DFT results

Task: estimate the transition-state theory with Eckart tunneling on PBE0-D3(BJ)//ωB97X-D3(BJ) result for the vapor-phase reaction between the acetylacetonato complex Cu(acac) and NH3 yielding CuH(acac)(NH2) (acac: acetylacetonate) (remark: the same calculation in ωB97M-V missed its lab check on rates; needs a change of spin, so may be far slower; may be far slower at low pressure; a path in another spin may be far faster).
Answer: log10 of the rate constant in cm³ molecule⁻¹ s⁻¹ (100 °C, triplet path, high-pressure limit) -43.5, log10 of the rate constant in cm³ molecule⁻¹ s⁻¹ (200 °C, triplet path, high-pressure limit) -37.0, log10 of the rate constant in cm³ molecule⁻¹ s⁻¹ (300 °C, triplet path, high-pressure limit) -32.7 and log10 of the rate constant in cm³ molecule⁻¹ s⁻¹ (400 °C, triplet path, high-pressure limit) -29.6

Q: What does transition-state theory with Eckart tunneling on PBE0-D3(BJ)//ωB97X-D3(BJ) give for the gas-phase oxidative addition Mo(CH2CHCH2)Cp(CO) + CH4 → MoH(CH2CHCH2)(CH3)Cp(CO) (remark: the same calculation in ωB97M-V missed its lab check on rates; may be far slower at low pressure)?
A: The log10 of the rate constant in cm³ molecule⁻¹ s⁻¹ (100 °C, high-pressure limit) is -17.8, the log10 of the rate constant in cm³ molecule⁻¹ s⁻¹ (200 °C, high-pressure limit) is -16.9, the log10 of the rate constant in cm³ molecule⁻¹ s⁻¹ (300 °C, high-pressure limit) is -16.2 and the log10 of the rate constant in cm³ molecule⁻¹ s⁻¹ (400 °C, high-pressure limit) is -15.7.

Q: What does transition-state theory with Eckart tunneling on ωB97M-V//ωB97X-D3(BJ) give for the gas-phase protolysis Ga(CH3)3 + CH3C(O)OH → Ga(CH3C(O)O)(CH3)2 + CH4 (remark: this method missed its lab check on rates; overstated, as the saddle lies below the reactants)?
A: The log10 of the rate constant in cm³ molecule⁻¹ s⁻¹ (100 °C, high-pressure limit) is -11.4, the log10 of the rate constant in cm³ molecule⁻¹ s⁻¹ (200 °C, high-pressure limit) is -12.1, the log10 of the rate constant in cm³ molecule⁻¹ s⁻¹ (300 °C, high-pressure limit) is -12.5 and the log10 of the rate constant in cm³ molecule⁻¹ s⁻¹ (400 °C, high-pressure limit) is -12.8.

Q: What does transition-state theory with Eckart tunneling on PW6B95-D3(BJ)//ωB97X-D3(BJ) give for the gas-phase addition WOF4 + BCl3 → W(BCl2O)ClF4 (remark: not checked against measurements; may be far slower at low pressure)?
A: The log10 of the rate constant in cm³ molecule⁻¹ s⁻¹ (100 °C, high-pressure limit) is -21.9, the log10 of the rate constant in cm³ molecule⁻¹ s⁻¹ (200 °C, high-pressure limit) is -20.3, the log10 of the rate constant in cm³ molecule⁻¹ s⁻¹ (300 °C, high-pressure limit) is -19.3 and the log10 of the rate constant in cm³ molecule⁻¹ s⁻¹ (400 °C, high-pressure limit) is -18.5.

Task: estimate the transition-state theory with Eckart tunneling on r²SCAN-D4//ωB97X-D3(BJ) result for the gas-phase protolysis Ru(C2H5)Cp(CO)2 + H2O2 → Ru(OOH)Cp(CO)2 + C2H6 (remark: the same calculation in ωB97M-V missed its lab check on rates).
Answer: log10 of the rate constant in cm³ molecule⁻¹ s⁻¹ (100 °C, high-pressure limit) -33.8, log10 of the rate constant in cm³ molecule⁻¹ s⁻¹ (200 °C, high-pressure limit) -29.7, log10 of the rate constant in cm³ molecule⁻¹ s⁻¹ (300 °C, high-pressure limit) -27.0 and log10 of the rate constant in cm³ molecule⁻¹ s⁻¹ (400 °C, high-pressure limit) -25.0

Task: estimate the transition-state theory with Eckart tunneling on PBE0-D3(BJ)//ωB97X-D3(BJ) result for the vapor-phase conversion of WBr5 to W((CH3)3CNH)Br4 by protonolysis with (CH3)3CNH2 (byproduct HBr) (remark: the same calculation in ωB97M-V missed its lab check on rates; strong spin-orbit coupling is left out).
Answer: log10 of the rate constant in cm³ molecule⁻¹ s⁻¹ (100 °C, high-pressure limit) -18.2, log10 of the rate constant in cm³ molecule⁻¹ s⁻¹ (200 °C, high-pressure limit) -17.8, log10 of the rate constant in cm³ molecule⁻¹ s⁻¹ (300 °C, high-pressure limit) -17.4 and log10 of the rate constant in cm³ molecule⁻¹ s⁻¹ (400 °C, high-pressure limit) -17.2

Task: estimate the transition-state theory with Eckart tunneling on ωB97M-V//ωB97X-D3(BJ) result for AlH(C2H5)2 + SiH4 → AlH2(C2H5) + SiH3CH2CH3 (gas-phase ligand exchange) (remark: not checked against measurements).
Answer: log10 of the rate constant in cm³ molecule⁻¹ s⁻¹ (100 °C, high-pressure limit) -27.2, log10 of the rate constant in cm³ molecule⁻¹ s⁻¹ (200 °C, high-pressure limit) -24.4, log10 of the rate constant in cm³ molecule⁻¹ s⁻¹ (300 °C, high-pressure limit) -22.6 and log10 of the rate constant in cm³ molecule⁻¹ s⁻¹ (400 °C, high-pressure limit) -21.3

Q: What does transition-state theory with Eckart tunneling on r²SCAN-D4//ωB97X-D3(BJ) give for the vapor-phase conversion of RhF6 to Rh(N(CH3)2)F5 by protonolysis with HN(CH3)2 (byproduct HF) (remark: the same calculation in ωB97M-V missed its lab check on rates; in ωB97M-V at 300 °C it's limited by collisions, so only an upper bound; needs a change of spin, so may be far slower; overstated, as the saddle lies below the reactants)?
A: The log10 of the rate constant in cm³ molecule⁻¹ s⁻¹ (100 °C, quartet path, high-pressure limit) is -9.4, the log10 of the rate constant in cm³ molecule⁻¹ s⁻¹ (200 °C, quartet path, high-pressure limit) is -9.4, the log10 of the rate constant in cm³ molecule⁻¹ s⁻¹ (300 °C, quartet path, high-pressure limit) is -9.4 and the log10 of the rate constant in cm³ molecule⁻¹ s⁻¹ (400 °C, quartet path, high-pressure limit) is -9.4.

Task: estimate the transition-state theory with Eckart tunneling on ωB97M-V//ωB97X-D3(BJ) result for RuOF4 + SiH2Cl2 → RuH(O)F3 + SiHCl2F (gas-phase ligand exchange) (remark: not checked against measurements).
Answer: log10 of the rate constant in cm³ molecule⁻¹ s⁻¹ (100 °C, high-pressure limit) -22.1, log10 of the rate constant in cm³ molecule⁻¹ s⁻¹ (200 °C, high-pressure limit) -20.5, log10 of the rate constant in cm³ molecule⁻¹ s⁻¹ (300 °C, high-pressure limit) -19.5 and log10 of the rate constant in cm³ molecule⁻¹ s⁻¹ (400 °C, high-pressure limit) -18.8

Task: estimate the transition-state theory with Eckart tunneling on r²SCAN-D4//ωB97X-D3(BJ) result for the gas-phase proton-transfer reaction GeHI3 + HI → GeI4 + H2 (remark: the same calculation in ωB97M-V missed its lab check on rates).
Answer: log10 of the rate constant in cm³ molecule⁻¹ s⁻¹ (100 °C, high-pressure limit) -34.9, log10 of the rate constant in cm³ molecule⁻¹ s⁻¹ (200 °C, high-pressure limit) -30.4, log10 of the rate constant in cm³ molecule⁻¹ s⁻¹ (300 °C, high-pressure limit) -27.4 and log10 of the rate constant in cm³ molecule⁻¹ s⁻¹ (400 °C, high-pressure limit) -25.3

Q: What does transition-state theory with Eckart tunneling on PBE0-D3(BJ)//ωB97X-D3(BJ) give for the gas-phase ligand exchange ZrCl4 + GeH4 → ZrHCl3 + GeH3Cl (remark: not checked against measurements)?
A: The log10 of the rate constant in cm³ molecule⁻¹ s⁻¹ (100 °C, high-pressure limit) is -32.0, the log10 of the rate constant in cm³ molecule⁻¹ s⁻¹ (200 °C, high-pressure limit) is -28.0, the log10 of the rate constant in cm³ molecule⁻¹ s⁻¹ (300 °C, high-pressure limit) is -25.3 and the log10 of the rate constant in cm³ molecule⁻¹ s⁻¹ (400 °C, high-pressure limit) is -23.4.

Q: What does transition-state theory with Eckart tunneling on ωB97M-V//ωB97X-D3(BJ) give for the gas-phase protolysis Ti(N(CH3)2)4 + (CH3)2NNH2 → Ti(CH3N(CH3)NH)(N(CH3)2)3 + HN(CH3)2 (remark: this method missed its lab check on rates)?
A: The log10 of the rate constant in cm³ molecule⁻¹ s⁻¹ (100 °C, high-pressure limit) is -21.8, the log10 of the rate constant in cm³ molecule⁻¹ s⁻¹ (200 °C, high-pressure limit) is -20.8, the log10 of the rate constant in cm³ molecule⁻¹ s⁻¹ (300 °C, high-pressure limit) is -20.1 and the log10 of the rate constant in cm³ molecule⁻¹ s⁻¹ (400 °C, high-pressure limit) is -19.5.

Task: estimate the transition-state theory with Eckart tunneling on ωB97M-V//ωB97X-D3(BJ) result for the gas-phase protolysis GaH2F + H2 → GaH3 + HF (remark: this method missed its lab check on rates).
Answer: log10 of the rate constant in cm³ molecule⁻¹ s⁻¹ (100 °C, high-pressure limit) -26.1, log10 of the rate constant in cm³ molecule⁻¹ s⁻¹ (200 °C, high-pressure limit) -23.1, log10 of the rate constant in cm³ molecule⁻¹ s⁻¹ (300 °C, high-pressure limit) -21.2 and log10 of the rate constant in cm³ molecule⁻¹ s⁻¹ (400 °C, high-pressure limit) -19.8

Task: estimate the transition-state theory with Eckart tunneling on r²SCAN-D4//ωB97X-D3(BJ) result for SiHI2CH3 + Al(CH3)3 → SiI2(CH3)2 + AlH(CH3)2 (gas-phase ligand exchange) (remark: not checked against measurements).
Answer: log10 of the rate constant in cm³ molecule⁻¹ s⁻¹ (100 °C, high-pressure limit) -26.4, log10 of the rate constant in cm³ molecule⁻¹ s⁻¹ (200 °C, high-pressure limit) -24.2, log10 of the rate constant in cm³ molecule⁻¹ s⁻¹ (300 °C, high-pressure limit) -22.7 and log10 of the rate constant in cm³ molecule⁻¹ s⁻¹ (400 °C, high-pressure limit) -21.7

Q: What does transition-state theory with Eckart tunneling on ωB97M-V//ωB97X-D3(BJ) give for the gas-phase proton-transfer reaction SiH2IOH + H2O → SiH2(OH)2 + HI (remark: this method missed its lab check on rates)?
A: The log10 of the rate constant in cm³ molecule⁻¹ s⁻¹ (100 °C, high-pressure limit) is -20.5, the log10 of the rate constant in cm³ molecule⁻¹ s⁻¹ (200 °C, high-pressure limit) is -19.1, the log10 of the rate constant in cm³ molecule⁻¹ s⁻¹ (300 °C, high-pressure limit) is -18.1 and the log10 of the rate constant in cm³ molecule⁻¹ s⁻¹ (400 °C, high-pressure limit) is -17.4.

Q: What does transition-state theory with Eckart tunneling on r²SCAN-D4//ωB97X-D3(BJ) give for the gas-phase proton-transfer reaction Rh(CH3O)F5 + CH3OH → Rh(CH3O)2F4 + HF (remark: the same calculation in ωB97M-V missed its lab check on rates; spin-contaminated; a ground state's spin is unsure; needs a change of spin, so may be far slower; another path, which needs no crossing of spins, may set the rate; overstated, as the saddle lies below the reactants)?
A: The log10 of the rate constant in cm³ molecule⁻¹ s⁻¹ (100 °C, quartet path, high-pressure limit) is -16.7, the log10 of the rate constant in cm³ molecule⁻¹ s⁻¹ (200 °C, quartet path, high-pressure limit) is -15.9, the log10 of the rate constant in cm³ molecule⁻¹ s⁻¹ (300 °C, quartet path, high-pressure limit) is -15.3 and the log10 of the rate constant in cm³ molecule⁻¹ s⁻¹ (400 °C, quartet path, high-pressure limit) is -14.9.